δ′-NbN (10-10) surface / DFT (PBE) / workfunction 3.6 eV [experiment: NbN (phase not stated): work function 3.92 eV]